Relaxed structures from a DFT study of Mn on Si's site at the 90° Shockley partial in Si (Fd-3m)

They can include metastable forms and reference structures, such as a clean host or a free molecule. Learned potentials proposed many of the starting structures, and made any amorphous part.

The defect in the dipole's cell (MnSi575, charge +1, net moment 4 μB), relaxed in r2SCAN:
576
Lattice="18.8602 -18.9094 0.0129 21.0645 18.9094 -0.0214 0 0 15.3992" pbc="T T T"
Si 21.846 -15.349 0.012
Si 15.063 -13.01 0.022
Si 21.736 -12.991 0.014
Si 17.286 -12.213 0.019
Si 23.922 -12.16 0.013
Si 10.541 -9.858 0.017
Si 17.257 -9.845 0.015
Si 23.898 -9.818 0.009
Si 19.482 -9.058 0.012
Si 19.517 -6.696 0.012
Si 26.129 -6.694 0.001
Si 8.261 -5.882 0.01
Si 15.069 -5.903 0.007
Si 21.744 -5.904 0.008
Si 28.343 -5.924 0.022
Si 28.391 -3.577 0.031
Si 15.168 -3.536 0.006
Si 21.851 -3.544 0.009
Si 3.692 -2.76 0.016
Si 17.441 -2.761 0.006
Si 24.086 -2.754 0
Si 17.737 -0.409 0.014
Si 1.104 0.392 0.018
Si 19.975 0.395 -0.005
Si 20.254 2.747 0.006
Si 7.344 2.791 0
Si 13.743 2.894 0.018
Si 29.295 3.44 0.034
Si 22.502 3.541 0.005
Si 36.222 3.534 0.022
Si 15.951 3.606 0.008
Si 29.348 5.835 0.022
Si 16.013 5.942 0.01
Si 22.613 5.901 0.004
Si 18.223 6.71 0.003
Si 24.856 6.678 0.006
Si 31.593 6.654 0.001
Si 24.891 9.045 0.002
Si 11.643 9.066 -0.009
Si 18.248 9.058 0.003
Si 13.849 9.829 0.024
Si 20.458 9.841 -0.005
Si 27.126 9.829 0.014
Si 20.43 12.196 -0.012
Si 27.105 12.205 0
Si 16.025 12.939 -0.016
Si 22.638 12.989 -0.008
Si 22.549 15.348 -0.015
Si 18.113 16.126 -0.015
Si 3.364 -0.401 0.074
Si 7.636 0.428 0.071
Si 34.003 2.701 0.069
Si 13.828 12.163 0.055
Si 30.607 -2.84 0.159
Si 13.35 0.612 0.264
Si 31.152 -0.595 0.671
Si 11.137 0.616 1.256
Si 33.374 -0.616 1.649
Si 11.722 -3.428 1.807
Si 10.579 2.867 1.76
Si 16.369 -16.173 1.93
Si 18.559 -15.356 1.931
Si 18.416 -13 1.94
Si 25.024 -12.958 1.923
Si 13.88 -12.284 1.946
Si 20.625 -12.203 1.939
Si 13.885 -9.884 1.936
Si 20.594 -9.846 1.934
Si 27.187 -9.816 1.907
Si 16.124 -9.077 1.942
Si 29.405 -9.09 1.926
Si 9.424 -9.033 1.943
Si 22.803 -9.044 1.935
Si 29.402 -6.77 1.933
Si 16.163 -6.697 1.943
Si 22.833 -6.692 1.933
Si 9.434 -6.633 1.93
Si 18.409 -5.915 1.938
Si 25.049 -5.908 1.926
Si 11.688 -5.827 1.871
Si 25.14 -3.556 1.928
Si 4.841 -3.537 1.947
Si 18.517 -3.548 1.942
Si 33.759 -2.908 1.921
Si 20.767 -2.755 1.931
Si 14.058 -2.704 1.909
Si 21.044 -0.402 1.914
Si 27.609 -0.426 1.881
Si 23.315 0.388 1.863
Si 37.752 0.38 1.9
Si 23.61 2.739 1.918
Si 4.083 2.758 1.931
Si 16.964 2.755 1.937
Si 19.188 3.545 1.933
Si 25.899 3.492 1.914
Si 6.234 3.608 1.904
Si 12.712 3.731 1.922
Si 32.69 5.805 1.928
Si 19.294 5.901 1.929
Si 25.979 5.869 1.921
Si 12.733 6.039 1.932
Si 14.948 6.741 1.935
Si 21.518 6.694 1.928
Si 8.343 6.77 1.863
Si 28.262 9.033 1.938
Si 14.953 9.07 1.945
Si 21.556 9.054 1.926
Si 17.154 9.849 1.928
Si 23.781 9.842 1.925
Si 17.122 12.193 1.924
Si 23.761 12.207 1.921
Si 19.322 12.971 1.914
Si 25.984 13.006 1.926
Si 19.234 15.317 1.898
Si 21.417 16.13 1.909
Si 21.114 18.488 1.913
Si 31.596 -6.006 2.019
Si 27.356 -2.782 1.956
Si 7.064 -2.707 1.956
Si 14.529 -0.375 2.01
Si 4.489 0.411 1.998
Si 16.746 0.399 1.962
Si 30.315 2.662 2.026
Si 32.623 3.406 1.953
Si 28.238 6.635 1.961
Si 31.579 -3.681 2.09
Si 6.799 -0.341 2.106
Si 29.801 0.347 2.32
Si 11.236 -0.343 3.463
Si 34.432 0.305 3.613
Si 9.472 3.685 3.696
Si 26.09 -9.066 3.839
Si 12.77 -9.039 3.848
Si 12.791 -6.638 3.826
Si 24.073 -2.76 3.848
Si 10.662 -2.651 3.755
Si 36.659 -0.486 3.78
Si 24.293 -0.405 3.824
Si 1.117 0.394 3.844
Si 26.51 0.372 3.775
Si 13.684 2.782 3.828
Si 36.265 3.421 3.831
Si 22.515 3.538 3.845
Si 22.624 5.903 3.848
Si 9.449 6.01 3.765
Si 24.869 6.683 3.845
Si 18.237 9.04 3.85
Si 24.909 9.059 3.846
Si 20.421 12.189 3.847
Si 27.148 12.252 3.847
Si 22.629 12.978 3.845
Si 22.531 15.334 3.839
Si 18.153 16.092 3.832
Si 19.659 -16.155 3.867
Si 21.844 -15.347 3.869
Si 15.025 -13.092 3.862
Si 21.732 -12.995 3.862
Si 17.258 -12.254 3.862
Si 23.926 -12.195 3.857
Si 10.535 -9.859 3.864
Si 17.246 -9.877 3.86
Si 23.889 -9.85 3.856
Si 19.474 -9.078 3.858
Si 19.514 -6.712 3.857
Si 26.095 -6.737 3.85
Si 28.311 -6.031 3.853
Si 15.052 -5.876 3.864
Si 21.739 -5.912 3.856
Si 8.323 -5.802 3.865
Si 28.334 -3.722 3.863
Si 21.846 -3.553 3.852
Si 34.834 -3.604 3.874
Si 15.127 -3.498 3.87
Si 8.315 -3.388 3.854
Si 3.667 -2.771 3.863
Si 17.419 -2.747 3.867
Si 3.347 -0.41 3.869
Si 17.722 -0.396 3.923
Si 13.431 0.424 3.902
Si 19.992 0.393 3.872
Si 20.266 2.747 3.855
Si 26.961 2.704 3.879
Mn 33.942 2.658 3.882
Si 7.299 2.893 3.857
Si 15.899 3.554 3.857
Si 29.337 5.832 3.919
Si 15.99 5.907 3.859
Si 18.206 6.688 3.852
Si 31.584 6.654 3.86
Si 11.642 6.777 3.853
Si 11.639 9.097 3.859
Si 13.857 9.822 3.877
Si 20.448 9.832 3.851
Si 27.147 9.861 3.856
Si 13.845 12.146 3.908
Si 16.026 12.96 3.86
Si 30.468 -2.855 4.022
Si 29.285 3.436 3.988
Si 7.708 0.603 4.122
Si 29.913 -0.6 4.53
Si 9.911 0.607 5.124
Si 27.696 -0.605 5.524
Si 10.447 2.852 5.628
Si 11.712 -3.438 5.739
Si 33.455 -0.354 5.66
Si 37.735 0.372 5.711
Si 8.358 6.753 5.715
Si 21.131 18.497 5.749
Si 16.335 -16.182 5.797
Si 18.536 -15.368 5.798
Si 18.405 -13.01 5.789
Si 25.023 -12.942 5.796
Si 13.924 -12.227 5.781
Si 20.616 -12.214 5.787
Si 20.583 -9.856 5.786
Si 13.91 -9.847 5.768
Si 27.196 -9.822 5.76
Si 16.143 -9.06 5.78
Si 22.792 -9.062 5.779
Si 29.403 -9.055 5.793
Si 9.422 -9.039 5.795
Si 16.178 -6.69 5.777
Si 22.815 -6.714 5.782
Si 29.404 -6.73 5.8
Si 9.432 -6.642 5.788
Si 31.611 -5.981 5.838
Si 18.421 -5.912 5.78
Si 25.027 -5.941 5.775
Si 11.682 -5.836 5.764
Si 4.826 -3.553 5.781
Si 18.531 -3.551 5.78
Si 25.091 -3.604 5.778
Si 27.3 -2.888 5.768
Si 20.78 -2.755 5.779
Si 7.035 -2.709 5.771
Si 14.019 -2.699 5.819
Si 33.716 -2.748 5.758
Si 21.062 -0.403 5.79
Si 4.327 0.406 5.823
Si 16.587 0.405 5.846
Si 23.299 0.401 5.772
Si 16.951 2.748 5.785
Si 4.086 2.771 5.784
Si 23.588 2.752 5.782
Si 19.184 3.537 5.776
Si 25.856 3.53 5.785
Si 6.243 3.631 5.801
Si 12.659 3.585 5.755
Si 32.745 3.598 5.795
Si 12.702 5.931 5.763
Si 19.292 5.898 5.777
Si 25.962 5.896 5.782
Si 32.74 5.939 5.804
Si 14.914 6.698 5.784
Si 21.52 6.685 5.774
Si 28.215 6.672 5.815
Si 14.936 9.039 5.799
Si 21.556 9.046 5.774
Si 28.252 9.055 5.79
Si 17.145 9.817 5.776
Si 23.782 9.831 5.773
Si 17.125 12.16 5.771
Si 23.756 12.196 5.769
Si 19.317 12.972 5.775
Si 25.977 12.991 5.771
Si 19.235 15.325 5.774
Si 21.422 16.134 5.768
Si 31.594 -3.653 5.889
Si 6.534 -0.375 5.883
Si 14.265 -0.337 5.948
Si 30.578 2.702 5.911
Si 31.251 0.408 6.153
Si 9.818 -0.375 7.31
Si 26.77 0.335 7.54
Si 10.413 -2.683 7.597
Si 24.449 -0.41 7.641
Si 34.527 0.391 7.586
Si 9.468 3.678 7.588
Si 9.441 6.001 7.642
Si 19.656 -16.156 7.725
Si 21.842 -15.349 7.722
Si 15.065 -13.003 7.712
Si 21.735 -12.992 7.713
Si 17.287 -12.209 7.715
Si 23.922 -12.161 7.711
Si 10.535 -9.841 7.731
Si 17.258 -9.843 7.711
Si 23.898 -9.818 7.708
Si 12.781 -9.059 7.697
Si 19.483 -9.057 7.71
Si 26.106 -9.034 7.685
Si 12.814 -6.673 7.675
Si 19.517 -6.694 7.711
Si 26.13 -6.694 7.699
Si 8.261 -5.882 7.713
Si 15.069 -5.902 7.705
Si 21.745 -5.904 7.708
Si 28.343 -5.923 7.72
Si 28.391 -3.578 7.727
Si 34.805 -3.614 7.665
Si 8.189 -3.509 7.7
Si 15.168 -3.535 7.704
Si 21.852 -3.543 7.709
Si 3.691 -2.76 7.721
Si 17.441 -2.76 7.704
Si 24.086 -2.753 7.7
Si 17.737 -0.409 7.713
Si 36.733 -0.412 7.658
Si 1.101 0.392 7.734
Si 19.974 0.395 7.695
Si 20.253 2.746 7.707
Si 26.994 2.697 7.678
Si 33.999 2.725 7.673
Si 7.344 2.791 7.702
Si 13.743 2.894 7.716
Si 22.501 3.541 7.708
Si 36.222 3.542 7.689
Si 15.951 3.605 7.706
Si 29.343 5.838 7.729
Si 16.013 5.942 7.709
Si 22.613 5.901 7.706
Si 11.646 6.745 7.682
Si 18.223 6.71 7.703
Si 24.855 6.678 7.71
Si 31.58 6.68 7.726
Si 24.891 9.045 7.705
Si 11.644 9.068 7.69
Si 18.248 9.058 7.704
Si 13.849 9.834 7.722
Si 20.458 9.842 7.701
Si 27.125 9.83 7.718
Si 20.43 12.197 7.7
Si 27.105 12.205 7.703
Si 16.021 12.955 7.679
Si 22.638 12.989 7.696
Si 22.548 15.348 7.695
Si 18.111 16.131 7.684
Si 30.605 -2.838 7.849
Si 3.362 -0.401 7.783
Si 7.636 0.428 7.772
Si 29.287 3.441 7.766
Si 13.828 12.169 7.753
Si 13.35 0.611 7.963
Si 31.148 -0.591 8.34
Si 11.137 0.616 8.956
Si 33.349 -0.592 9.344
Si 11.723 -3.428 9.506
Si 10.581 2.868 9.459
Si 16.314 -16.149 9.636
Si 18.522 -15.35 9.64
Si 18.418 -12.992 9.638
Si 25.023 -12.957 9.622
Si 13.892 -12.26 9.638
Si 20.627 -12.201 9.636
Si 13.89 -9.867 9.63
Si 20.595 -9.843 9.633
Si 27.187 -9.815 9.606
Si 16.129 -9.068 9.639
Si 29.406 -9.088 9.625
Si 22.804 -9.043 9.634
Si 29.403 -6.768 9.631
Si 16.165 -6.691 9.641
Si 22.835 -6.691 9.632
Si 9.434 -6.629 9.637
Si 18.411 -5.911 9.637
Si 25.051 -5.907 9.624
Si 11.689 -5.828 9.57
Si 25.143 -3.554 9.627
Si 4.841 -3.536 9.65
Si 18.517 -3.546 9.641
Si 33.754 -2.883 9.616
Si 20.768 -2.754 9.63
Si 14.059 -2.705 9.608
Si 21.043 -0.401 9.614
Si 27.615 -0.424 9.582
Si 23.313 0.388 9.564
Si 37.715 0.402 9.61
Si 23.607 2.739 9.624
Si 4.084 2.76 9.637
Si 16.962 2.754 9.636
Si 32.725 3.393 9.622
Si 19.186 3.544 9.633
Si 25.895 3.492 9.625
Si 6.235 3.609 9.606
Si 12.714 3.732 9.621
Si 32.712 5.807 9.623
Si 19.293 5.901 9.629
Si 25.979 5.869 9.626
Si 12.733 6.04 9.631
Si 14.948 6.743 9.634
Si 21.517 6.693 9.629
Si 8.342 6.771 9.562
Si 28.263 9.033 9.643
Si 14.952 9.072 9.644
Si 21.556 9.053 9.628
Si 23.78 9.843 9.627
Si 17.152 9.854 9.625
Si 17.116 12.2 9.62
Si 23.76 12.209 9.625
Si 19.313 12.987 9.62
Si 25.983 13.008 9.628
Si 19.214 15.339 9.611
Si 21.403 16.14 9.613
Si 21.087 18.499 9.623
Si 9.423 -9.028 9.656
Si 31.596 -5.999 9.716
Si 27.361 -2.781 9.654
Si 7.064 -2.706 9.657
Si 14.53 -0.376 9.71
Si 4.49 0.413 9.701
Si 16.746 0.398 9.661
Si 30.374 2.653 9.73
Si 28.238 6.634 9.668
Si 31.578 -3.672 9.783
Si 6.8 -0.34 9.807
Si 29.815 0.344 10.013
Si 11.237 -0.344 11.162
Si 34.256 0.344 11.368
Si 9.475 3.686 11.395
Si 26.089 -9.067 11.539
Si 12.775 -9.037 11.549
Si 26.094 -6.738 11.55
Si 12.793 -6.637 11.526
Si 24.076 -2.759 11.547
Si 10.664 -2.651 11.454
Si 24.294 -0.404 11.523
Si 36.569 -0.415 11.48
Si 1.109 0.402 11.543
Si 26.512 0.371 11.473
Si 33.98 2.707 11.532
Si 13.684 2.782 11.528
Si 22.509 3.537 11.545
Si 36.207 3.529 11.537
Si 22.623 5.901 11.548
Si 9.449 6.011 11.464
Si 24.867 6.684 11.546
Si 18.235 9.042 11.547
Si 24.909 9.059 11.546
Si 20.416 12.193 11.545
Si 27.149 12.254 11.547
Si 22.624 12.983 11.544
Si 22.524 15.341 11.538
Si 18.113 16.147 11.533
Si 19.644 -16.148 11.567
Si 21.834 -15.345 11.568
Si 15.058 -13.014 11.56
Si 21.731 -12.992 11.562
Si 17.283 -12.219 11.561
Si 23.925 -12.194 11.557
Si 10.544 -9.871 11.567
Si 17.259 -9.853 11.559
Si 23.889 -9.849 11.555
Si 19.484 -9.064 11.558
Si 19.52 -6.702 11.557
Si 28.31 -6.034 11.552
Si 15.053 -5.875 11.564
Si 21.744 -5.906 11.555
Si 8.323 -5.798 11.568
Si 28.334 -3.727 11.562
Si 34.818 -3.604 11.569
Si 15.127 -3.497 11.57
Si 21.85 -3.55 11.552
Si 8.316 -3.386 11.555
Si 3.662 -2.768 11.563
Si 17.42 -2.747 11.567
Si 3.341 -0.407 11.568
Si 17.721 -0.396 11.622
Si 13.432 0.424 11.602
Si 19.99 0.393 11.572
Si 20.262 2.747 11.555
Si 26.979 2.7 11.578
Si 7.304 2.894 11.556
Si 15.899 3.554 11.557
Si 29.35 5.822 11.619
Si 15.989 5.907 11.558
Si 31.603 6.633 11.562
Si 18.204 6.689 11.551
Si 11.642 6.777 11.552
Si 11.638 9.098 11.558
Si 13.856 9.823 11.576
Si 20.445 9.836 11.55
Si 27.146 9.862 11.557
Si 13.841 12.147 11.606
Si 16.021 12.962 11.556
Si 30.468 -2.862 11.722
Si 29.319 3.424 11.684
Si 7.712 0.604 11.821
Si 29.912 -0.611 12.227
Si 9.913 0.607 12.824
Si 27.695 -0.61 13.22
Si 10.449 2.852 13.328
Si 11.713 -3.439 13.44
Si 33.42 -0.421 13.406
Si 37.705 0.392 13.4
Si 8.357 6.752 13.414
Si 21.11 18.507 13.438
Si 16.292 -16.16 13.492
Si 18.506 -15.363 13.492
Si 18.408 -13.002 13.491
Si 25.022 -12.942 13.496
Si 13.937 -12.214 13.489
Si 20.618 -12.212 13.488
Si 20.584 -9.854 13.486
Si 13.912 -9.838 13.473
Si 27.194 -9.824 13.46
Si 16.147 -9.055 13.483
Si 22.793 -9.061 13.48
Si 29.4 -9.059 13.493
Si 9.425 -9.043 13.49
Si 16.179 -6.686 13.479
Si 22.816 -6.713 13.482
Si 29.399 -6.737 13.501
Si 9.434 -6.644 13.486
Si 31.604 -5.992 13.541
Si 18.423 -5.91 13.481
Si 25.027 -5.942 13.475
Si 11.683 -5.837 13.465
Si 4.826 -3.552 13.477
Si 25.092 -3.605 13.478
Si 18.531 -3.55 13.48
Si 27.302 -2.892 13.468
Si 20.78 -2.754 13.479
Si 33.709 -2.786 13.474
Si 7.035 -2.707 13.469
Si 14.019 -2.699 13.519
Si 21.061 -0.403 13.49
Si 4.329 0.408 13.517
Si 16.586 0.404 13.546
Si 23.299 0.401 13.47
Si 16.949 2.748 13.485
Si 4.089 2.772 13.476
Si 23.588 2.752 13.477
Si 19.182 3.538 13.476
Si 25.856 3.528 13.474
Si 32.855 3.509 13.511
Si 6.245 3.631 13.497
Si 12.66 3.586 13.455
Si 12.702 5.931 13.462
Si 19.291 5.899 13.476
Si 25.965 5.894 13.479
Si 32.777 5.882 13.487
Si 14.914 6.698 13.483
Si 21.518 6.684 13.472
Si 28.219 6.668 13.509
Si 14.935 9.039 13.497
Si 21.556 9.045 13.47
Si 28.255 9.052 13.487
Si 17.144 9.817 13.473
Si 23.78 9.832 13.471
Si 17.123 12.16 13.466
Si 23.755 12.197 13.465
Si 19.31 12.984 13.467
Si 25.976 12.993 13.469
Si 19.22 15.342 13.459
Si 21.411 16.143 13.463
Si 31.582 -3.668 13.596
Si 6.535 -0.373 13.58
Si 14.265 -0.337 13.648
Si 30.628 2.683 13.598
Si 31.234 0.376 13.877
Si 9.819 -0.375 15.009
Si 26.77 0.333 15.235
Si 10.413 -2.683 15.296
Si 24.449 -0.411 15.338
Si 34.531 0.375 15.292
Si 9.468 3.677 15.287
Si 9.441 6 15.341
Si 19.661 -16.155 15.405
Si 12.782 -9.062 15.402
Si 26.106 -9.034 15.385
Si 12.814 -6.675 15.378
Si 34.813 -3.635 15.371
Si 8.189 -3.509 15.397
Si 36.738 -0.418 15.357
Si 26.998 2.695 15.36
Si 11.646 6.743 15.382
